Calculated properties

InSnBi in Cm; DFT-r2SCAN (remark: doubtful: it includes the strain energy of another functional's geometry); formation energy 0.10 eV per atom
Al₂B₄NAs₅ in Cm; DFT-PBEsol; formation energy -0.03 eV per atom
NaReF₆ in R-3m; SevenNet-l3i5 (machine-learned potential); formation energy -2.35 eV per atom
MgZrN₂ in P3m1; DFT-PBEsol; formation energy -1.39 eV per atom
CrRh₆Sn in P4/mmm; DFT-HSE06 (remark: doubtful: it includes the strain energy of another functional's geometry); formation energy -0.28 eV per atom
MnRuI₆ in C2/m; rev-vdW-DF2 (remark: doubtful); formation energy -0.45 eV per atom
Sc₈TeO₃ in I4mm; MACE-MPA-0 (machine-learned potential); formation energy -1.61 eV per atom
CsHgAs3O6 in R3; DFT-PBEsol; formation energy -1.18 eV per atom